Calculated properties

We ran PBEsol ΔSCF on r2SCAN+rVV10 geometries on a Sb atom (bonded to 3 O) of gaseous triethoxoantimony (Sb(OEt)3) (gas phase, single molecule) (remark: its lab check passed, but lacked some of these elements; its calibration, in a metal, may not carry over) and found that its Sb 3d5/2 binding energy (referenced to the vacuum level, calibrated to one measured line) is 535.83 eV.
When a Sb atom (bonded to 3 Cl, and to Cu of the surface) of intact adsorbed SbCl3 on clean Cu(111) surface (coverage 1.14 × 10¹⁴ cm⁻²) is calculated with RPBE ΔSCF on r2SCAN+rVV10 geometries (remark: its lab check passed, but had no case like this; its calibration, in a metal, may not carry over; at best metastable, as a reacted form is lower), the Sb 3d5/2 binding energy (referenced to the Fermi level, calibrated to one measured line) is 529.56 eV.
We ran HSE06 ΔSCF on r2SCAN+rVV10 geometries on a Sb atom (bonded to 3 C) of gaseous triethylantimony (SbEt3) (gas phase, single molecule) (remark: its lab check passed, but lacked some of these elements; its calibration, in a metal, may not carry over) and found that its Sb 3d5/2 binding energy (referenced to the vacuum level, calibrated to one measured line) is 533.96 eV.
When a Sb atom (in C6H19N3Sb; bonded to 3 N, and to O of the surface) of reacted Sb(NMe2)3 (turned into C6H19N3Sb (with H from the slab, on O)) on α-cristobalite SiO2(101) slab with single (Q3) silanols at a coverage of 4.9 nm⁻² (coverage 0.61 × 10¹⁴ cm⁻²) is calculated with r2SCAN ΔSCF on r2SCAN+rVV10 geometries (remark: its lab check passed, but had no case like this; its calibration, in a metal, may not carry over; other products may be lower; less sure, as electrons probably drifted into a level that the hole pulls down), the Sb 3d5/2 XPS binding energy referred to the vacuum level of the surface before adsorption and calibrated to a single measured peak is 535.25 eV.
We ran r2SCAN ΔSCF on r2SCAN+rVV10 geometries on a clean (110)-oriented GaSb surface (remark: the substrate's Sb line converged slowly; its calibration, in a metal, may not carry over) and found that its E_B(Sb 3d5/2) (interior site ~5 Å deep, E_vac = 0, calibrated to one experimental line) is 532.45 eV.